cubic ZrRu(100)/orthorhombic Cu2MgSiSe4(010) interface | r2SCAN+rVV10 with HSE06 band edges (remark: this method failed a lab check: a barrier's change between two metals on one substrate) | n-type SBH 1.13 eV | p-type SBH 0.986 eV
film of rhombohedral Ca2AsI(10-14) on cubic SrTiO3(100) | r2SCAN+rVV10 | W_sep 0.938 J/m^2 | shortest nearest-neighbour distance across the interface 2.37 angstrom | interface dipole potential step ΔV 0.0156 eV
film of rhombohedral Ga2O3(01-12) on cubic NaCl(110) | r2SCAN+rVV10 | W_sep 0.664 J/m^2 | shortest nearest-neighbour distance across the interface 2.16 angstrom | interface dipole potential step ΔV 0.883 eV
hexagonal RhTe(10-10)/rhombohedral BaTiO3(11-20) interface | r2SCAN+rVV10 with HSE06 band edges (remark: this method failed a lab check: a barrier's change between two metals on one substrate) | n-type SBH 1.80 eV | p-type SBH 1.87 eV
film of cubic KCl(100) on hexagonal SrCuAs(10-12), coincidence cell 2 | r2SCAN+rVV10 | W_sep 0.425 J/m^2 | shortest nearest-neighbour distance across the interface 2.59 angstrom | interface dipole potential step ΔV -1.88 eV
CoNi2 [Cmcm] | r²SCAN | shear modulus G 96 GPa | Young's modulus E 251 GPa
Pm-3m VRh3(110) on Pnma Ca3SiO(001) | r2SCAN+rVV10 with HSE06 band edges (remark: this method failed a lab check: a barrier's change between two metals on one substrate) | n-type SBH 0.691 eV | p-type SBH -0.137 eV
film of rhombohedral RbSmSe2(0001) on tetragonal BaHCl(001) | r2SCAN+rVV10 | W_sep 0.128 J/m^2 | shortest nearest-neighbour distance across the interface 3.55 angstrom | interface dipole potential step ΔV -0.410 eV
Fm-3m TiN(100) on Fm-3m KBr(100) | r2SCAN+rVV10 (remark: this method failed a lab check: work of separation) | W_sep 0.343 J/m^2
Fd-3m MgCu2(111) on Fddd TiGe2(001) | r2SCAN+rVV10 | W_sep 3.31 J/m^2 | shortest nearest-neighbour distance across the interface 2.41 angstrom | CPD 0.588 eV
film of cubic MgTe2(110) on orthorhombic BaZnF4(010) | r2SCAN+rVV10 | W_sep 0.416 J/m^2 | shortest nearest-neighbour distance across the interface 2.00 angstrom | interface dipole potential step ΔV 1.36 eV
SrSnO3/BaxCa1−xHfO3 (x = 0.5), strained to LaScO3 (001) | a dielectric-dependent hybrid with spin–orbit coupling (remark: this method failed a lab check: barrier for electrons) | CBO (Ba0.5Ca0.5HfO3 relative to SrSnO3) 1.91 eV
film of hexagonal AlN(11-20) on tetragonal Ca3BN3(110) | r2SCAN+rVV10 | W_sep 1.84 J/m^2 | shortest nearest-neighbour distance across the interface 1.99 angstrom | interface dipole potential step ΔV 2.72 eV
film of tetragonal InGaAs2(100) [zincblende (110)] on orthorhombic OsSb2(010) | r2SCAN+rVV10 | W_sep 1.42 J/m^2 | shortest nearest-neighbour distance across the interface 2.55 angstrom | interface dipole potential step ΔV 0.0994 eV
InAl2P3 [Imm2] | HSE06 with spin-orbit coupling where it matters, over all directions | CBM effective mass 0.35 m_0
P41212 SiO2(101) on P21 Te2O5(10-1) | r2SCAN+rVV10 with HSE06 band edges | VBO (SiO2 relative to Te2O5) -0.678 eV | CBO (SiO2 relative to Te2O5) 3.54 eV